{"compound": "trigonal Zn3CoO4", "space_group": "P3m1", "method": "HSE06", "calculated smallest direct gap [eV]": 2.05, "mass per unit volume [g/cm^3]": 5.54, "ΔE vs. competing phases [meV atom⁻¹]": 3}
{"compound": "monoclinic Li2Ca2NdYF12 (001)", "space_group": "Pc", "method": "r2SCAN", "remark": "may be polar", "γ_surf [J m⁻²]": 0.79}
{"compound": "2H-NbS2", "space_group": "P63/mmc", "system": "scheme: MBD-FI, parts: layers", "method": "HSE06+TS (on r²SCAN+rVV10's structures)", "E_exf (HSE06+TS) [meV/Å²]": 36.6}
{"compound": "cubic CsK2P", "space_group": "Fm-3m", "method": "LAK", "formation energy per atom [eV per atom]": -0.32}
{"compound": "orthorhombic copper ferrite (CuFe2O4)", "space_group": "Pnma", "method": "r²SCAN+U", "largest atomic magnetic moment [μ_B]": 3.98, "spontaneous magnetization [T]": 0.00, "energetic preference for ferromagnetism over the lowest-lying alternative ordering [meV per magnetic atom]": -98.8, "experiment": "CuFe2O4 (I41/amd): saturation magnetisation = 0.17 T (298 K, slow-cooled)"}
{"compound": "Rh2ZrS5", "space_group": "P3", "method": "r²SCAN+rVV10", "mass per unit volume [g/cm^3]": 5.09, "ΔE vs. competing phases [meV atom⁻¹]": 70, "atomization energy per atom [eV per atom]": 5.13}
{"compound": "orthorhombic MnAlO3", "space_group": "Pnma", "method": "HSE06", "remark": "the magnetic order is undecided", "magnetization M [μB per atom]": 0.00}
{"compound": "orthorhombic RuTaO5", "space_group": "Pbam", "method": "r2SCAN", "mass per unit volume [g/cm^3]": 7.14, "ΔE vs. competing phases [meV atom⁻¹]": 99, "atomization energy per atom [eV per atom]": 6.03}